We ran ωB97M(2)//PBE0-D3(BJ) on gaseous RuBr3 and found that its energy of the sextet relative to the quartet is 35.6 kJ/mol and its energy of the doublet relative to the quartet is 38.1 kJ/mol. We ran ωB97M-V//PBE0-D3(BJ) on gaseous RuI3 and found that its energy of the sextet relative to the quartet is 27.8 kJ/mol and its energy of the doublet relative to the quartet is 33.6 kJ/mol. When gaseous Fe(dmp)3 (dmp: 3-dimethylaminopropyl) is calculated with ωB97M-V//PBE0-D3(BJ) (remark: a ground state's spin is unsure), the energy of the sextet relative to the quartet is 47.3 kJ/mol and the energy of the doublet relative to the quartet is 56.6 kJ/mol. We ran PBE0-D3(BJ) on gaseous Mn(allyl)2 (remark: a ground state's spin is unsure) and found that its energy of the sextet relative to the quartet is 3.1 kJ/mol. We ran r2SCAN-D4//PBE0-D3(BJ) on gaseous RuCl3 and found that its energy of the sextet relative to the quartet is 30.5 kJ/mol and its energy of the doublet relative to the quartet is 49.8 kJ/mol.